Simulation summary

At the DFT (r2SCAN) level, cubic ordered In0.75Al0.25P in P-43m shows a magnetization M of 0.0 Bohr magnetons per atom.

According to hybrid DFT (HSE06), monoclinic CaTe3O8 in C2/c has a computed minimum direct energy gap of 3.77 eV.

At the DFT (r2SCAN) level, the (100) surface of orthorhombic TiW5 in Cmmm shows an electron work function of 4.8 eV.

According to DFT (r2SCAN), CaZnBi2 in I4/mmm has a magnetization M of 0.0 Bohr magnetons per atom.